r2SCAN+rVV10 run on trigonal WSeS (tungsten sulfoselenide) (space group P-3m1, trigonal) finished: in-plane (ab) electron effective mass = 0.29 mₑ
r2SCAN+rVV10 run on rhombohedral Ag5I4Cl (space group R3m, rhombohedral) finished: in-plane (ab) electron effective mass = 0.27 mₑ, electron effective mass along c = 0.24 mₑ
r2SCAN meta-GGA run on Sr3Ga3Ge2TaO14 (space group P321) finished: in-plane (ab) electron effective mass = 0.56 mₑ, electron effective mass along c = 0.36 mₑ
r2SCAN+U run on rhombohedral CrV2MoO6 (space group R3, rhombohedral) finished: electron effective mass along c = 42 mₑ